First-principles data

GeO2 in Pa-3 | DFT-PBE | theoretical band gap: 0.8 eV [experiment: GeO2 (amorphous): optical gap = 5.63 eV]
InAlPAs in Pmm2 | DFT (LDA) | theoretical band gap: 1.1 eV
Mn2CoNi in Pmmm | DFT-r2SCAN | theoretical band gap: 0.0 eV
KScO2 in R-3m | rev-vdW-DF2 | theoretical band gap: 3.6 eV